Calculated properties

Formula  Space group  System  Theory  Remark  Result
Hf3S8Sn  P2, #3  -  DFT-HSE06  -  calculated band-gap energy 0.98 eV
LiNb2O8Ta  Cm, #8  -  DFT-PBEsol  doubtful  directional harmonic mean hole mass ⟨1/mh*⟩⁻¹ 3.635 m_0
CoGa2V  P4/mmm, #123  -  DFT-r2SCAN  -  calculated band-gap energy 0.00 eV
Br4K2NaRb  P2/m, #10  -  DFT-PBEsol  without LO-TO splitting  highest optical phonon frequency at Γ 146 cm⁻¹
AsCaK  P4/nmm, #129  -  WC  -  calculated band-gap energy 1.35 eV
CaY2TiO6  R3  -  r2SCAN+D3(BJ)-ATM  -  effective mass of electrons 4.42 m_0
As2KMg2Rb  P4mm, #99  -  DFT-HSE06  -  calculated band-gap energy 1.84 eV
Se5SiSr2  Cm, #8  in the unit cell of Ba2SiSe5  HISS  -  calculated lowest direct band-gap energy E_dir 2.534 eV